Simulation summary

We ran r2SCAN+rVV10 on the reaction Si-Si + H2 → Si-H + H-Si of one molecule with one Si-Si bond in silicon-rich hydrogenated amorphous silicon nitride (SiN:H) with 13% H (modelled as Si52N56H16) (at one 2.37 Å bond picked for a low product, with the attacked Si bonded to 3 N and 1 Si, and the leaving Si to 3 N and 1 Si at angles of 98°, 98° and 117° to the bond, with the molecule beside it, before it reacts) (remark: the glass is a bond-switching model) and found that its Bader charge of the attacked Si is 2.44 e, its Bader charge of the leaving Si is 2.12 e, its Bader charge of the molecule's attacking H is -0.01 e and its Bader charge of the transferred H is -0.01 e.
When a surface Hf atom (bonded to 6 O; 1.7 Å below the adsorbate-free surface's top heavy atom) beside reacted Sn(NMe2)4 (turned into C8H25N4Sn (with H from the slab, on Hf and N)) on amine-functionalized monoclinic HfO$_{2}$(001) bearing 3.8 bridging NH$_{2}$ and 3.8 bridging OH groups per square nanometer (surface coverage 0.95 nm⁻²) is calculated with r2SCAN on r2SCAN+rVV10 geometries (remark: the surface is metastable, as it has a lower form; other products may be lower), the Bader charge of Hf (ground state) is 2.58 e and the Bader charge of Hf (with the core hole, counting its charge) is 2.71 e.
When W$_\text{Hf}$-H$_\text{i}$ in HfZrO$_{4}$ (No. 7) (polar orthorhombic phase, Hf and Zr in alternate (001) planes, charge 0, spin 1/2, about C1 symmetry, nucleus: Zr with 7 O at 2.04 to 2.26 Å, 3.49 Å from the atom with the most spin) is calculated with PBEsol on HSE06 geometries (remark: hardly checked against measurements for such a metal; the isotropic part is numerically unsure by about 3 MHz; the isotropic part lacks core polarization), the isotropic ⁹¹Zr hyperfine coupling a is -10.7 MHz.
When a polar orthorhombic Hf$_{0.5}$Zr$_{0.5}$O$_{2}$(001) thin film (space group Pca2_1) with silicon-terminated CoSi$_{2}$(001) top and bottom electrodes shorted together (8 cation planes thick, ordered alloy, fluorite-type CoSi2 strained to fit the film, abrupt single-domain model, polarization counted from cubic fluorite, with 1 O added for each outermost cation at its top interface) is calculated with LDA on r2SCAN+rVV10 geometries (remark: not checked against measurements; the electrode is strained by up to 5.1%; an electrode reconstructed; such voltages were far off in lab checks, mostly with the wrong sign), the built-in voltage (top electron barrier minus bottom, at zero displacement field) is -0.17 V.
We ran DFT (r2SCAN) on a Zn atom (bonded to 4 O; 3.96 Å from the defect) at an O vacancy with one H 2.2 Å away (charge -1; as H on metal; the missing O was bonded to 1 Ga and 2 Zn; the metals nearest to the vacant site are Zn at 1.6 Å, Ga at 1.7 Å, Zn at 1.7 Å, Zn at 2.7 Å and Zn at 3.3 Å) in am-InGaZnO$_{4}$ (remark: not checked against measurements; a learned potential made the glass; it may ionize in a larger cell; metals trap two of the electrons, and in HSE06 such forms are almost never as stable as charge +1; without the cell's charged background, about 0.2 eV higher per unit of positive charge; with the core hole its sign may differ) and found that its initial-state Zn 1s binding-energy shift (relative to its element's mean in the defect-free film) is -0.48 eV and its initial-state Zn 1s binding-energy shift (relative to the same atom without the defect) is -0.12 eV.
We ran DFT (PBEsol) on a single W adatom on O-covered Rh(111) (θ_O = 0.25 ML) (remark: not checked against measurements; a lower site may have been missed; the adatom is metastable, as it's lower once it enters or rearranges the surface; it may sink or react before it hops; the added element's arrangement is assumed) and found that its hopping diffusion barrier in the easiest direction is 0.240 eV.
We ran DFT (r2SCAN) on Sb$_\text{Si}$-C$_\text{i}$ in diamond cubic Si (spin magnetic moments of 0 and 1 μB in charge states +1 and 0, respectively) (remark: such barriers missed their lab check, and real ones can be far lower) and found that its Marcus capture barrier (hole capture at charge 0) is 0.11 eV.
When V$_\text{P}$-H$_\text{i}$ in zinc-blende InP (charge +1, spin 1/2, about Cs symmetry, nucleus: In with 3 P at 2.56 to 2.60 Å, with the most spin) is calculated with hybrid DFT (HSE06) (remark: this charge is never the stable one; the isotropic part lacks core polarization), the principal ¹¹⁵In hyperfine value (smallest in size) is 2545 MHz, the principal ¹¹⁵In hyperfine value (middle in size) is 2549 MHz and the principal ¹¹⁵In hyperfine value (largest in size) is 2907 MHz.
We ran optB86b-vdW on a bilayer of GaSe-type Ga2SSe (Se-Ga-Ga-S from the bottom) on GaSe in AbbA AccA stacking (atomic planes listed from the bottom, A/B/C for anions, layers strained to share one in-plane unit cell) (remark: not checked against measurements; sensitive to the choice of valence shells) and found that its energy relative to AbbA BaaB stacking is 65.87 meV per unit cell and its interlayer spacing between the facing atomic planes is 3.845 Å.
We ran r2SCAN molecular dynamics on the recoil ejection of F from the surface of initially clean Ge(100)-p(2×2) (asymmetric dimers) with 0.8 HF/nm² added (PKA: outermost F with 1 F–Ge bond to the surface, E$_{PKA}$ = 5.239 eV, direction: outward normal, cell: 1.28 nm², temperature: 0 K, one trajectory) and found that its magnetic moment within the F's atomic spheres (at 7.73 fs) is 0.00 μB, its magnetic moment within the F's atomic spheres (at 16.61 fs) is 0.00 μB, its magnetic moment within the F's atomic spheres (at 27.11 fs) is 0.00 μB, its magnetic moment within the F's atomic spheres (at 40.61 fs) is 0.44 μB and its magnetic moment within the F's atomic spheres (at 55.61 fs) is 0.49 μB.
We ran RPBE//rev-vdW-DF2 on the reaction HI* → H* + I* on Mo(110) precovered with 1.7 PhEt per nm² (1.75 nm² cell, PhEt: ethylbenzene) (remark: the search may have missed a lower arrangement of the layer; the saddle is mainly another motion than the bond's breaking) and found that its activation barrier from the adsorbed reactant is 0.03 eV and its reverse activation barrier from the separately adsorbed products is 2.60 eV.
When Si$_{2}$H$_{6}$* + F* ⟶ SiH$_{3}$SiH$_{2}$* + HF* over the Si-terminated tetragonal-phase WSi$_{2}$(112) slab precovered with 14.5 F atoms per nm² (surface cell area 1.24 nm²) is calculated with RPBE//rev-vdW-DF2 (remark: the layer has a lower arrangement that the search missed; the surface itself rearranges; the layer rearranges into a higher form than its reference, and a lower one may exist; may include a further rebuilding of the surface), the energy of the transition state less that on the clean surface, both relative to the gas is 2.56 eV.
When vacancy-mediated Pd diffusion in TaC (No. 225) (replacing carbon, with a carbon-site vacancy as its partner) is calculated with RPBE on r2SCAN geometries (remark: not checked against measurements; activation energies built on it missed their lab check), the migration barrier (in all three dimensions) is 3.07 eV and the top of the highest hop in which the guest moves (above the lowest guest-vacancy pair) is 2.57 eV.
We ran r2SCAN+rVV10 on the ligand transfer F* + Ga(NMe2)3 → NMe2* + GaF(NMe2)2, which hands NMe2 to a top Zr atom (originally bonded to 6 F) on beta-ZrF$_{4}$ (100) (1.54 nm² surface cell) (remark: not checked against measurements) and found that its adsorption energy before reaction (negative if bound) is -1.96 eV, its reaction energy (from the separated reactants to the separated products) is -0.11 eV, its reaction energy (from the separated reactants to the adsorbed products, before desorption) is -1.43 eV and its desorption energy of the gaseous product is 1.32 eV.
When 2H-MoTe2 (P63/mmc) with Br on 1.56% of the Te sites (4.1×10²⁰ cm⁻³) (bulk layered crystal, periodic array of neutral dopants, at the undoped r2SCAN+rVV10 lattice, site symmetry 3m, no spin-orbit coupling) is calculated with LAK on r2SCAN+rVV10 geometries (remark: not checked against measurements; another form is close in energy, and other methods may prefer it), the shift of the valence band edge on doping (aligned at the host's cores) is -0.016 eV, the spectral weight kept by the valence band edge is 99 %, the share of the valence band edge on Br is 0.1 %, the spin splitting of the valence band edge (minority minus majority) is 0.013 eV, the shift of the conduction band edge on doping (aligned at the host's cores) is -0.036 eV and the spectral weight kept by the conduction band edge is 88 %.
When an added Co atom in a-Al$_{3}$O$_{3}$N (-1 charge state, Fermi level at the middle of the gap, averaged over supercells using the most stable site in each) is calculated with DFT (r2SCAN) (remark: not checked against measurements; a learned potential made the glass), the solution energy (against bulk Co) is 4.34 eV and the solution energy (against a free Co atom) is -0.28 eV.
We ran DFT (r2SCAN) on Si at the Σ5 symmetric tilt grain boundary with [001] tilt axis and (310) GB plane in bcc Ta (solute on the Ta site 3.6 Å away from the interface plane, boundary area of 1.04 nm² per solute atom) (remark: this method missed its lab check) and found that its segregation energy from a substitutional site in bulk Ta (negative if bound) is -0.88 eV.
We ran PBEsol ΔSCF on r2SCAN+rVV10 geometries on a C atom (in C4H13N2Si; bonded to 3 H and N; one of 4 alike) of reacted SiH(NMe2)3 (split into C4H13N2Si (on O) and C2H6N (on Si)) on dehydrated amorphous SiO$_{2}$ with strained, exposed Si sites and 1.4 free OH/nm² (surface coverage 0.69 nm⁻²) (remark: not checked against measurements; one small patch, and a learned potential made the glass; the surface is metastable, as it has a lower form; other products may be lower) and found that its core-level C 1s binding-energy shift (relative to C bonded to 3 H and N in gaseous SiH(NMe2)3) is 0.16 eV.
When an ordered monolayer of the sulfonic acid C10H5F17O3S (R-SO3H → RSO3* + ½ H2, R = 1H,1H,2H,2H-perfluorodecyl) on clean Co(0001) is calculated with r2SCAN+rVV10 on rev-vdW-DF2 geometries (remark: this kind of calculation missed its lab check), the packing density with the lowest energy per molecule (out of 2.72, 3.17 and 3.81) is 3.81 molecules/nm².
When Cr on Al's site in alpha-Al2O3 (R-3c) (charge -1, spin 2, about C1 symmetry, nucleus: Al with 6 O at 1.81 to 1.99 Å, 3.2 Å from the atom with the most spin) is calculated with DD-PBE0 on HSE06 geometries (remark: the isotropic part lacks core polarization), the isotropic ²⁷Al hyperfine coupling a is 2.67 MHz and the axial ²⁷Al hyperfine coupling b (A∥ = a + 2b) is 0.64 MHz.
We ran hybrid DFT (HSE06) on Ca$_\text{Y}$-Hf$_\text{Y}$ in cubic Y$_{2}$O$_{3}$ (charge +1, spin 1/2, on the Y site with 6 O at a mean 2.28 Å and the Y site with 6 O at a mean 2.28 Å, about C1 symmetry, nucleus: Y with 6 O at 2.17 to 2.53 Å, 2.53 Å from the atom with the most spin) (remark: the isotropic part lacks core polarization) and found that its principal ⁸⁹Y hyperfine value (smallest in size) is 4.38 MHz, its principal ⁸⁹Y hyperfine value (middle in size) is 10.5 MHz and its principal ⁸⁹Y hyperfine value (largest in size) is 10.7 MHz.
We ran HSE06 at r2SCAN's lattice on Ge$_\text{C}$-C$_\text{i}$ in cubic diamond (C) (charge state +1, C1 symmetry, close to Cs) and found that its bond length C-C (the shortest at the defect) is 1.297 Å.
When substitutional Fe on the Ni sublattice at an anti-phase boundary on (110) in NiAl (No. 221) (R = 1/2[1$\bar{1}$1], after in-plane sliding away from the ideal structure) is calculated with PBEsol on r2SCAN geometries (remark: not checked against measurements; this method finds another magnetic state), the segregation energy (on the site nearest the fault plane, negative if bound) is 0.200 eV and the segregation energy (on the site near the fault that is lowest in r2SCAN, but not in this method, negative if bound) is 0.004 eV.
When the dissociation of adsorbed SiBrI into adsorbed SiBr and I on Mo/Si-terminated tetragonal MoSi$_{2}$(110) is calculated with optB88-vdW//rev-vdW-DF2 (remark: not checked against measurements), the reaction energy (each species adsorbed separately) is -0.11 eV.
We ran PBEsol ΔSCF on HSE06 geometries on a Si atom (bonded to 1 O at 1.69 Å and 3 Si at 2.35 to 2.36 Å; 1.8 Å from the defect's centre; 0.7 Å into the Si from the interface) at a regular Si-Si bond with added H (charge -1; 0.3 Å into the amorphous SiO2 from the interface) in a stack of SiO$_{2}$/Si(001) (remark: atoms' shifts narrowly missed their lab check; one small model of the interface; the passivant doesn't stay bonded at the defect; the frozen core made Si's shifts 12% too large in test molecules) and found that its core-level Si 2p binding-energy shift (relative to the same atom without the defect) is -0.36 eV, its initial-state part of the Si 2p shift (relative to the same atom without the defect) is -0.36 eV and its final-state (screening) part of the Si 2p shift (relative to the same atom without the defect) is 0.00 eV.
When an Al atom (bonded to 3 N at 1.76 to 1.89 Å; 2.2 Å from the defect's centre; 1.1 Å into the Al0.25Ga0.75N from the interface at the N face (000-1) of Al0.25Ga0.75N) at an N vacancy (charge +1; 3.3 Å into the Al0.25Ga0.75N from the interface at the N face (000-1) of Al0.25Ga0.75N) in a stack of Si3N4 on the polar faces of Al0.25Ga0.75N is calculated with PBEsol ΔSCF on HSE06 geometries (remark: atoms' shifts narrowly missed their lab check; one small model of the interface; the frozen core made Al's shifts 12% off in test molecules), the core-level Al 2p binding-energy shift (relative to the same atom without the defect) is 0.88 eV, the initial-state part of the Al 2p shift (relative to the same atom without the defect) is 1.11 eV and the final-state (screening) part of the Al 2p shift (relative to the same atom without the defect) is -0.23 eV.
When SiH$_{2}$Cl$_{2}$ + CH$_{3}$C(O)OH → SiH$_{2}$ClOC(CH$_{3}$)(O) + HCl (gas-phase protonolysis) is calculated with r2SCAN-D4//ωB97X-D3(BJ) (remark: the same calculation in ωB97M-V missed its lab check on activation energies), the activation enthalpy at 298 K (from separated reactants, singlet path) is 39.3 kJ/mol.
We ran harmonic transition-state theory on optB88-vdW//rev-vdW-DF2 on AlH(acac)* → AlH* + acac* on the Al-terminated Ni$_{2}$Al$_{3}$(10$\bar{1}$1) surface (acac: acetylacetonate) (remark: the same calculation in rev-vdW-DF2 missed its lab check on barriers) and found that its log10 of the forward rate constant in s⁻¹ (200 °C) is 2.5, its log10 of the forward rate constant in s⁻¹ (300 °C) is 4.4, its log10 of the forward rate constant in s⁻¹ (400 °C) is 5.7 and its log10 of the backward rate constant in s⁻¹ (300 °C, per site at unit coverages) is 5.4.
We ran DFT (r2SCAN) on a Zn atom (bonded to 4 O; 3.03 Å from the defect) at an O vacancy holding one H (charge -1; as H on metal; the missing O was bonded to 1 In and 3 Zn; nearest metals Zn at 1.9 Å, Zn at 2.1 Å, Zn at 2.1 Å, In at 2.2 Å and Zn at 3.1 Å) in amorphous In-Zn mixed oxide with a molar In-to-Zn ratio of 1:3 (remark: such values missed their lab check; a learned potential made the glass; it may ionize in a larger cell; metals trap two of the electrons, and in HSE06 such forms are almost never as stable as charge +1) and found that its quadrupole coupling C_Q of ⁶⁷Zn is 37.6 MHz and its field-gradient asymmetry η is 0.27.
When Ca$_\text{Al}$-Sc$_\text{Al}$ in w-AlN (charge 0, spin 1/2, about C1 symmetry, nucleus: N with 4 Al at 1.86 to 1.90 Å, 2.79 Å from the atom with the most spin) is calculated with DD-PBE0 on HSE06 geometries, the isotropic ¹⁴N hyperfine coupling a is 3.53 MHz, the axial ¹⁴N hyperfine coupling b (A∥ = a + 2b) is 3.17 MHz, the quadrupole coupling eQVzz/h of ¹⁴N is 0.09 MHz and the net spin on the atom (in its Voronoi cell) is 0.055 electrons.
We ran DFT (r2SCAN) on antipolar orthorhombic (Pbca) ZrO2 with Ba on 6.25% of the cation sites and W on 6.25% of the cation sites (stress-free, one quasi-random Zr28Ba2W2O64 cell) (remark: not checked against measurements) and found that its energy relative to the polar Pca21 phase is -0.4 meV per formula unit.
We ran PBE0-D3(BJ)//ωB97X-D3(BJ) on the gas-phase reaction Ni(CH2CHCH2)Cp + SiCl(CH$_{3}$)$_{3}$ → NiCpCl + Si(CH$_{2}$CHCH$_{2}$)(CH$_{3}$)$_{3}$ (remark: not checked against measurements) and found that its activation enthalpy at 298 K (from separated reactants, triplet path) is 137.5 kJ/mol.